Simulation summary

According to r²SCAN+rVV10 with HSE06 band edges, hexagonal GaN(10-10)/monoclinic ScTaO4(010) has a valence band offset E_v(film) − E_v(substrate) of 2.19 eV and a conduction band offset E_c(film) − E_c(substrate) of -0.404 eV.

At the r²SCAN+rVV10 with HSE06 band edges level, chalcopyrite CuAlTe2(001)/cubic CuI(100), lattice match 2 shows a valence band offset E_v(film) − E_v(substrate) of 0.00540 eV and a conduction band offset E_c(film) − E_c(substrate) of -0.439 eV.

At the r²SCAN+rVV10 with HSE06 band edges level, tetragonal SnO2(110)/cubic CsPbF3(110), lattice match 2 shows a valence band offset E_v(film) − E_v(substrate) of -2.43 eV and a conduction band offset E_c(film) − E_c(substrate) of -2.34 eV.

According to r²SCAN+rVV10, orthorhombic GeSe(001) on top of orthorhombic BaSiN2(010) has a work of separation (WoS) of 0.307 J m-2, a minimum distance across the interface d_min of 3.28 angstrom and an interface dipole of 1.80 eV.